Computed values

* Bi_W in free-standing monolayer 2H-WS2: DFT-HSE06 (remark: a lower bound, as the guest's own compounds aren't counted; not checked against measurements) neutral-state formation energy at W-rich chemical potentials, with solid bismuth as the Bi source 6.95 eV, neutral-state formation energy at S-rich chemical potentials, with solid bismuth as the Bi source 4.21 eV
* P_S–V_S complex with both defects in the same S plane of free-standing monolayer 2H-MoS2: DFT-HSE06 (remark: not checked against measurements) formation energy when neutral (from black P and α-S) 4.86 eV
* F on Se's site beside a vacancy of Se across the layer in free-standing monolayer 2H-WSe2: r²SCAN+rVV10 (remark: a lower bound, as the guest's own compounds aren't counted; not checked against measurements) formation energy of the neutral defect under W-rich conditions, with μ_F referenced to F2 gas 0.40 eV, formation energy of the neutral defect under Se-rich conditions, with μ_F referenced to F2 gas 2.02 eV
* monolayer 1T-SnSe2 (free-standing) containing OH_Se: DFT-HSE06 (remark: depends on the cell's size; a lower bound, as the guest's own compounds aren't counted; not checked against measurements) zero-charge formation energy under tin-rich conditions, with oxygen from O2 gas and hydrogen from H2 gas -2.25 eV, zero-charge formation energy under selenium-rich conditions, with oxygen from O2 gas and hydrogen from H2 gas -1.64 eV
* Ag on Sn's site in free-standing monolayer 1T-SnS2: r²SCAN+rVV10 (remark: not checked against measurements) formation energy when neutral (from fcc Ag and α-Sn) 2.96 eV
* Cu adatom defect in free-standing monolayer MoTe2 (2H phase): rev-vdW-DF2 (remark: the same atoms are lower as another defect; not checked against measurements) neutral defect formation energy referenced to fcc Cu 2.24 eV
* Sn on B's site beside an adatom of H in free-standing monolayer h-BN: rev-vdW-DF2 (remark: depends on the cell's size; not checked against measurements) formation energy when neutral (from α-Sn, H2 gas and α-B) 4.02 eV
* Ru adatom defect in free-standing monolayer MoSe2 (2H phase): rev-vdW-DF2 (remark: the same atoms are lower as another defect; not checked against measurements) neutral formation energy referenced to hcp Ru 4.35 eV
* an adatom of S on free-standing monolayer 1T-ZrS2: DFT-HSE06 (remark: not checked against measurements) neutral-defect formation energy with μ_S from α-S 0.68 eV, defect formation energy in the neutral charge state, Zr-rich limit 3.33 eV, defect formation energy in the neutral charge state, S-rich limit 0.68 eV
* Cl adsorbed on free-standing single-layer GaS: rev-vdW-DF2 (remark: not checked against measurements) E_f(q = 0), Cl2 gas reference 0.15 eV